First-principles data

We ran PBEsol on Fe6 Ge1 Zn1 (space group P4/mmm, #123) (under biaxial strain of +1.6% in the (001) plane, other dimensions fixed) and found that its magnetic moment per atom is 1.74 μ_B/atom.

When B2 O3 S3 Sr1 Zr1 (space group P1, #1) is calculated with HSE06, the incompressibility is 58 GPa.

When W (+1% [111] uniaxial strain) is calculated with GFN1-xTB (tight binding), the energy relative to the unstrained structure is 2.130 meV per atom and the uniaxial stress (+ tensile, − compressive) is 3.733 GPa.

We ran MS-PBEl on In4 Sb1 Sn1 (space group P4/mmm, #123) (remark: doubtful: it includes the strain energy of another functional's geometry) and found that its enthalpy of formation is 0.04 eV per atom.

When Al2AsP (space group R3m) is calculated with PET-OMat-S (machine-learned potential), the frequency of the lowest Γ-point optical mode (negative values denote imaginary frequencies) is 60.80 cm-1, the average lattice thermal conductivity at 300 K is 41.26 W/(m K), the lattice thermal conductivity κ⊥ (normal to c) at 300 K is 49.16 W/(m K) and the isotropic average of the lattice thermal conductivity tensor at 300 K in the absence of isotopic disorder is 41.26 W/(m K).

When Hf1 Mo1 Si4 W2 (space group Pm, #6) is calculated with r2SCAN, the λ is 0.538 and the electronic mean free path at T = 300 K is 3.689 nm.

We ran SevenNet-0 (machine-learned potential) on KYLuF7 (space group Amm2) and found that its largest normal-mode wavenumber at the simulation cell's Brillouin-zone center is 512.2 cm-1.

We ran PBEsol on Cl5 Fr2 Nb1 Se1 (space group I4mm, #107) (remark: without LO-TO splitting) and found that its highest phonon wavenumber at q = 0 (without LO–TO splitting) is 334 cm-1.